DFT results

Task: estimate the DFT-r2SCAN result for the (11-20) facet of Nb2Ta6Ti [P-3m1] (thickness t = 6.9 Å).
Answer: mean distance to the closest neighbouring atom 2.765 Å, slab thickness d between the centres of the outermost atoms 4.524 Å and minimum atomic pair distance r_min 2.739 Å

Q: What does r²SCAN+D3(BJ)-ATM give for P substituting for Te in CsLaTe2 [R-3m] (1 in 14)?
A: The substitutional energy is 2.63 eV.

Task: estimate the r²SCAN+D3(BJ) result for O1-NiO2 [P-3m1].
Answer: a 2.773 Å and c 4.393 Å

Task: estimate the revTPSS result for the (11-20) facet of AgF2H [R-3m] (thickness t = 3.7 Å) (remark: doubtful: it includes the strain energy of another functional's geometry).
Answer: surface energy per unit area 0.13 J m-2

Q: What does r²SCAN+D3(BJ) give for ordered CuBSTe0.5Se0.5 [C2]?
A: The electron band mass is 0.41 m_e.

Q: What does DFT-HSE06 give for the (11-20) facet of GaMn4C2As [P-6m2] (thickness t = 5.8 Å)?
A: The net magnetic moment μ is 1.46 μB per atom.

Task: estimate the DFT-r2SCAN result for Si substituting for Al in LuAlO3 [Imma] (1 in 8).
Answer: a 5.179 Å, b lattice parameter 7.293 Å, c 5.204 Å, average distance from the dopant site to its 6 nearest neighbors 1.798 Å and lattice volume change on a per-atom basis -0.922 %

Q: What does DFT-PBEsol give for IrCo2NiGa4 [R-3m]?
A: The mean atomic volume is 12.3 Å^3/atom.

Q: What does DFT-HSE06 give for tin replacing germanium in PtZrGe [P63mc] (sublattice concentration 1/12)?
A: The substitutional energy is 0.46 eV.

Task: estimate the r²SCAN+D4 result for the (010) surface of LaPTe [Pnma] (8.0 Å film).
Answer: theoretical bandgap 0.21 eV

Q: What does MACE-MPA-0 (machine-learned potential) give for ZrGeO4 [P21/c]?
A: The ΔEf is -2.56 eV per atom.

Q: What does DFT-r2SCAN give for the (1 0 0) facet of AuNb4 [C2/m] (thickness t = 13.4 Å)?
A: The WF is 3.51 eV.

Q: What does DFT-r2SCAN give for the (0001) facet of AuPt2Te3 [P-3m1] (thickness t = 5.1 Å)?
A: The ionization potential (IP) is 5.12 eV.

Q: What does DFT-r2SCAN give for zinc replacing gallium in GaAuNi2 [P4/mmm] (sublattice concentration 1/8) (remark: doubtful: the average over energy may be far from the value at the Fermi level itself, and can even change the other way)?
A: The electronic density of states near the Fermi level (within about 0.4 eV) is 0.708 states/eV per atom.

Q: What does SCAN give for ordered HgSe0.5Te0.5 [R3m] (remark: doubtful: it includes the strain energy of another functional's geometry)?
A: The ΔEf is -0.16 eV per atom.

Q: What does DFT-HSE06 give for CdKCl3 [Imma]?
A: The a is 7.313 Å, the b lattice parameter is 10.20 Å and the c is 7.345 Å.

Task: estimate the WC result for iodine replacing sulfur in galena (PbS) [Fm-3m] (sublattice concentration 1/16) (remark: doubtful: it includes the strain energy of another functional's geometry).
Answer: substitutional energy 0.79 eV

Task: estimate the AM05 result for Cu2Fe3Ni3 [Cmmm].
Answer: electronic density of states near the Fermi level (within about 0.4 eV) 0.894 states/eV per atom, spin polarization around the Fermi energy -55.41 % and largest local spin magnetic moment μ_spin 2.730 Bohr magnetons

Task: estimate the DFT-r2SCAN result for AgLa2Si3 [P-6m2].
Answer: theoretical bandgap 0.00 eV

Task: estimate the optPBE-vdW result for the (1 1 0) facet of ZnRhHfSc [P4mm] (thickness t = 9.1 Å) (remark: doubtful: it includes the strain energy of another functional's geometry).
Answer: surface energy per unit area 1.50 J m-2

Task: estimate the DFT-r2SCAN result for cobalt replacing scandium in rock salt ScS (sublattice concentration 1/16).
Answer: a 5.225 Å, average distance from the dopant site to its 6 nearest neighbors 2.397 Å and lattice volume change on a per-atom basis 0.377 %

Task: estimate the DFT-r2SCAN result for lithium replacing copper (site 2 of 2) in In2Cu2NiPdZr2 [P-4m2] (sublattice concentration 1/8).
Answer: electronic density of states near the Fermi level (within about 0.4 eV) 0.396 states/eV per atom

Q: What does DFT (LDA) give for a neutral boron monovacancy in BSF [P21/m] (24-site supercell) (remark: doubtful)?
A: The total magnetic moment per cell is 0.332 Bohr magnetons and the largest local spin magnetic moment μ_spin is 0.077 Bohr magnetons.

Task: estimate the DFT-PBEsol result for Al substituting for Ga in BaMnGa3 [P4/mmm] (1 in 18).
Answer: substitutional energy 0.33 eV

Task: estimate the DFT-HSE06 result for tellurium replacing antimony in InSb [P3m1] (sublattice concentration 1/18) (remark: doubtful).
Answer: substitutional energy 0.37 eV

Task: estimate the DFT-PBEsol result for As substituting for O (site 1 of 4) in LaVO4 [P21/c] (1 in 16).
Answer: total magnetic moment per cell 1 Bohr magnetons and largest local spin magnetic moment μ_spin 0.299 Bohr magnetons

Task: estimate the DFT-PBEsol result for a neutral vanadium-on-zinc antisite in AlVZnO4 [Imma] (28-site supercell).
Answer: electronic density of states near the Fermi level (within about 0.4 eV) 0.318 states/eV per atom, spin polarization around the Fermi energy 95.94 %, total magnetic moment per cell 11 Bohr magnetons and largest local spin magnetic moment μ_spin 1.745 Bohr magnetons

Q: What does DFT-PBEsol give for a (110) slab of BiFr3 (about 10 Å thick, with cesium in place of the outermost francium)?
A: The electronic density of states near the Fermi level (within about 0.2 eV) is 0.655 states/eV per atom.

Q: What does DFT-r2SCAN give for a neutral niobium-on-vanadium antisite (next to 8 V) in Mo2V5Nb [I4/mmm] (relative to the pure elements, supercell of 32 atoms)?
A: The formation energy is 0.08 eV.

Q: What does rev-vdW-DF2 give for copper replacing germanium in Ti5Ge3 [P63/mcm] (sublattice concentration 1/12) (remark: doubtful: it includes the strain energy of another functional's geometry)?
A: The substitutional energy is 1.80 eV.

Task: estimate the PET-MAD-S 1.6 (machine-learned potential) result for SnFrTe3 [P-1].
Answer: minimum optical phonon frequency ω_min at the Γ point (imaginary modes negative) 15.25 cm-1

Q: What does DFT-PBEsol give for Mo3Nb2Si10 [Fmmm]?
A: The compression modulus is 204 GPa.